Simulation summary

HSE06 predicts that a neutral Se vacancy (next to 3 Cd and 1 Mg) in Mg3Cd4S4Se3 (P1) (28-atom cell, from the pure elements) has an E<sub>f</sub> of 3.24 eV.

HSE06 predicts that a neutral Te vacancy defect (Vac<sub>Te</sub>) (site 2 of 5) in a sheet of hafnium pentatelluride (30-atom cell, Hf-rich) has an E<sub>f</sub> of -0.33 eV.

MS-B86bl predicts that a neutral C vacancy defect (Va<sub>C</sub>) (site 3 of 4) in C<sub>4</sub>Ti<sub>5</sub>V<sub>3</sub> (Cm) (36-atom cell, from the pure elements) (remark: doubtful: it includes the strain energy of another functional's geometry) has an E<sub>f</sub> of 2.44 eV.

r²SCAN+D3(BJ)+SOC predicts that a neutral Ti vacancy in TiMo5Pt2 (P-4m2) (32-atom cell, from the pure elements) (remark: doubtful: it includes the strain energy of another functional's geometry) has an E<sub>f</sub> of 3.75 eV.

PET-MAD-S 1.6+D3(BJ) (machine-learned potential) predicts that a neutral Se vacancy defect (Vac<sub>Se</sub>) (next to 1 Cd and 3 Hg) in Cd<sub>6</sub>HgS<sub>5</sub>Se<sub>2</sub> (R3m) (42-atom cell, from the pure elements) has an E<sub>f</sub> of 1.54 eV.

PBEsol+D3(BJ) predicts that neutral antisite Al on the Sb sublattice (Al<sub>Sb</sub>) (next to 4 Ga) in ordered Ga<sub>0.8</sub>Al<sub>0.2</sub>Sb (I-4) (30-atom cell, from the pure elements) (remark: doubtful: it includes the strain energy of another functional's geometry) has an E<sub>f</sub> of 1.71 eV.

LDA gives a neutral Ga vacancy defect (Vac<sub>Ga</sub>) (site 4 of 6) in AsGa<sub>6</sub>N<sub>3</sub>P<sub>2</sub> (Pm) (24-atom cell, from the pure elements) (remark: doubtful: it includes the strain energy of another functional's geometry) an E<sub>f</sub> of 3.17 eV.

vdW-DF3-opt2 predicts that a neutral Li interstitial in SnSi4Ge5 (R3m) (30-atom cell, from the pure elements) (remark: doubtful: it includes the strain energy of another functional's geometry) has an E<sub>f</sub> of 0.14 eV.